DFT (PBEsol) predicts that B2 ScCu has a density of states within about 0.2 eV of the Fermi level of 0.675 states/eV per atom, a mean Fermi velocity of 4.898 10⁵ m/s and a melting point of 1397 K. In experiments on it, the melting point is 1125 °C (B2, congruent).
DFT (PBEsol) predicts that La2AlAs3 [P-6m2] (P = 0.5 GPa) has a volume of 25.2 Å³ per atom.
DFT (PBEsol) gives YSc2InN4 [I-4m2] (+0.8% uniaxial deformation along [110]) a mean transverse strain of -0.174 %.
WC predicts that CsO [Immm] (+3% strain along the [001] axis, no transverse cell relaxation) has a mean electron mass of 0.60 electron masses.
DFT (PBEsol) predicts that Zn4S3O [P3m1] (+2% biaxial (0001) strain at constant perpendicular cell length) has a mean distance to the nearest neighbour of 2.207 Å, a shortest distance from Zn to its first shell of neighbours of 1.960 Å and a longest distance from Zn to its first shell of neighbours of 2.341 Å.
HSE06@PBE gives Na2ZnTe2 [P2_1/c] a computed band gap of 2.43 eV.
r2SCAN meta-GGA gives a two-dimensional (2D) nanosheet of BiSbSe3 (remark: doubtful) an electron affinity of 4.93 eV.
DFT (PBE) gives Mn3Ni3AsP2 [P-6] a net moment of 0.79 μB per atom.
PBE+D3(BJ) gives Ga2SeS [P6_3mc] ((0001) plane strained biaxially by -1%) a computed band gap of 1.35 eV.
r2SCAN+rVV10 predicts that Si2CGe [R3m] has a density of states at the Fermi level of 0.166 states/eV per atom and a mean Fermi velocity of 6.700 10⁵ m/s.
r2SCAN meta-GGA predicts that a two-dimensional (2D) nanosheet of ZrSnS4 (uniaxially strained in-plane by +2.4%, normal to a shortest lattice vector, remaining dimensions unchanged) (remark: without LO-TO splitting) has a top optical phonon of 345 cm⁻¹.
DFT (PBEsol) gives RuCo2Si6 [P-3m1] a density of states within about 0.2 eV of the Fermi level of 0.352 states/eV per atom.
rVV10 predicts that 2H-MoTe2 (+2.4% uniaxial deformation along [1-100]) has a mean transverse strain of -0.549 %.
DFT (PBEsol) gives Sc4AlN5 [R-3m] (+1.2% uniaxial deformation along [0001]) (remark: doubtful: the gap is so narrow that the bands may be crossed or inverted) a computed smallest direct gap of 1.163 eV.
DFT (PBE) gives NbSi4C5 [I-4m2] (-0.5% uniaxial deformation along [001]) a density of states within about 0.2 eV of the Fermi level of 0.293 states/eV per atom, an energy relative to the unstrained cell of 0.240 meV/atom and a uniaxial stress, positive in tension of -1.308 GPa.
r2SCAN meta-GGA predicts that W3Ti2Si4 [C2/m] (constrained to the W3Zr2Si4 lattice) has a mean distance to the nearest neighbour of 2.620 Å and a mean distance from the Ti site to its 14 nearest neighbours of 2.916 Å.